compound	space group	case	theory	remark	result
LaSc2Ga2	#139	(100) slab, film 6.6 angstroms in thickness	r2SCAN meta-GGA	-	E_surf 1.34 J m-2
HfAuN	-	(010) film, about 10 Å thick (on the ordered crystal's own axes), with Hg for the outermost Au	DFT (PBEsol)	-	work function 3.96 eV
Ga4AlN2P3	#160	-	DFT (PBEsol)	doubtful: it relaxed to a cell whose proportions differ from the given one's by over 8%	N(E) within ~0.4 eV of E_F 0.070 states/eV per atom
Ir2Ga9	#7	Ga-site Si (Si_{Ga}) (site 4 of 9), 1-in-36 replacement	HSE06 hybrid DFT	doubtful: it includes the strain energy of another functional's geometry	substitutional energy 0.35 eV